Calculated properties

Within HSE06, Ba1 Li2 Se2 (I4/mmm, #139) is found to have a calculated band gap of 2.6 eV.
Within HSE06, Co3TeO6 (R3) is found to have a calculated band gap of 2.7 eV.
orthorhombic InVO4 was studied in HSE06, where its calculated band gap equals 4.7 eV.
Co2 Ir1 Ni5 (Immm, #71) was studied in r2SCAN, where its calculated band gap equals 0.0 eV.
Within HSE06, Mo2OCl8 (C2/m) is found to have a calculated band gap of 0.9 eV.
Dy1 Nd3 S6 (R-3, #148) was studied in HSE06 (remark: 4f levels left out), where its calculated band gap equals 3.5 eV.
Br1 Cl1 Cu1 (Cm, #8) was studied in HSE06, where its calculated band gap equals 2.4 eV.
Ba1 F6 In1 Mo1 (P-3, #147) was studied in HSE06, where its calculated band gap equals 2.8 eV.
Ge2 S1 Se1 Y4 (P2/m, #10) was studied in HSE06, where its calculated band gap equals 0.0 eV.
Within r2SCAN+rVV10, Pt1 S2 Te3 Y6 (C2/m, #12) is found to have a calculated band gap of 0.0 eV.
Within HSE06, Ca1 Cl2 F2 Sr1 (P4/nmm, #129) is found to have a calculated band gap of 7.0 eV.
Ag1 S1 Sb1 Se1 (P4/mmm, #123) was studied in HSE06, where its calculated band gap equals 0.0 eV.
CsMnSn3O8 (P1) was studied in HSE06, where its calculated band gap equals 2.6 eV.
Within r2SCAN, ScPdPt2 (P4/mmm) is found to have a calculated band gap of 0.0 eV.
Within HSE06, Ac1 Eu1 S2 (P4/mmm, #123) is found to have a calculated band gap of 0.0 eV.
Mg1 P1 Ru1 (Pnma, #62) was studied in r2SCAN, where its calculated band gap equals 0.0 eV.
Within r2SCAN, Ag1 Al1 Mg2 S4 (I-42m, #121) is found to have a calculated band gap of 2.9 eV.
Within HSE06, C14H16NiO2P2Se4 (P-1) is found to have a calculated band gap of 2.9 eV.
Within HSE06, Cs4 Re6 Se13 (C2/c, #15) is found to have a calculated band gap of 1.8 eV.
Cs3ScF6 (P4/mnc) was studied in HSE06, where its calculated band gap equals 8.4 eV.
K1 Pd1 Rb1 Se2 (Imm2, #44) was studied in HSE06, where its calculated band gap equals 1.7 eV.
Within HSE06, Ca2 Sn3 Sr1 Te6 (C2/m, #12) is found to have a calculated band gap of 1.6 eV.
Within r2SCAN, Co9 Ge4 Y1 (I4/mcm, #140) is found to have a calculated band gap of 0.0 eV.
Ca5 In4 Mg4 (I4/m, #87) was studied in r2SCAN, where its calculated band gap equals 0.0 eV.